First-principles data

At the RPBE level, grain boundary diffusion of O in bcc Mo along the Σ5(310)[001] symmetric tilt boundary (remark: the same calculation in r2SCAN missed its lab check) shows an Em of interstitial O along [001] of 0.71 eV and an Em of interstitial O along [13̄0] of 0.85 eV. According to DFT-r2SCAN, oxygen grain-boundary diffusion along the CSL Σ5 (210)[001] symmetric tilt boundary in face-centred cubic rhodium (remark: this method missed its lab check) has an Em of interstitial O along [001] of 0.86 eV and an Em of interstitial O along [12̄0] of 1.06 eV.